When RbGeTe2 (I4/mcm) is calculated with PBEsol, the volume is 32.9 Å³ per atom.
When Nb4V2Mo3 (P-3m1) (+2% (0001) biaxial strain) is calculated with PBEsol, the volume is 16.0 Å³ per atom.
When HfReSe3Te (P3m1) is calculated with vdW-DF, the volume is 26.7 Å³ per atom.
When Sc3PTe2 (C2/c) is calculated with PBEsol, the volume is 22.3 Å³ per atom.
We ran r²SCAN+rVV10 on CoNi3GeSi3 (R3) (-3% (0001) biaxial strain) and found that its volume is 10.9 Å³ per atom.
We ran SG4 on Au6InAl (P4/mmm) and found that its volume is 17.1 Å³ per atom.
We ran SevenNet-0+D3(BJ) (machine-learned potential) on In6Te2Se3S (P3m1) and found that its volume is 30.4 Å³ per atom.
When ScPd4ZnGa2 (I-4m2) is calculated with PBEsol, the volume is 14.8 Å³ per atom.
We ran PBEsol on Au5Ni4 (C2/m) (moments aligned ferromagnetically) and found that its volume is 14.1 Å³ per atom.
When Ti2Co3Al (R-3m) is calculated with BEEF-vdW, the volume is 12.9 Å³ per atom.
When Ag2Ga3Sn (C2/m) is calculated with optB88-vdW, the volume is 20.5 Å³ per atom.
We ran PBEsol on Au12Zn3Cu (Im-3m) (+2.4% (001) biaxial strain) and found that its volume is 16.4 Å³ per atom.
When Ti3Si4C7 (R3m) (+1.6% (0001) biaxial strain) is calculated with PBEsol, the volume is 11.7 Å³ per atom.
When Cs4TaSb3N8 (P-4) is calculated with r2SCAN, the volume is 20.8 Å³ per atom.
When CdSiF6 (R-3) is calculated with PBEsol, the volume is 12.5 Å³ per atom.
We ran MACE-MPA-0 (machine-learned potential) on VGe2 (P6222) and found that its volume is 14.6 Å³ per atom.